{"compound": "Ru3Ir", "space_group": "P63/mmc", "method": "DFT (r2SCAN)", "energy of formation [eV per atom]": -0.1}
{"compound": "Mn₄Co₈ZnGaSn₂", "space_group": "#123", "method": "DFT (r2SCAN)", "energy of formation [eV per atom]": -0.1}
{"compound": "TlSbSe₂", "space_group": "#11", "method": "r²SCAN+rVV10", "energy of formation [eV per atom]": -0.4}
{"compound": "Al₃CrZr₂₄N₃₂", "space_group": "#221", "method": "DFT (r2SCAN)", "energy of formation [eV per atom]": -1.8}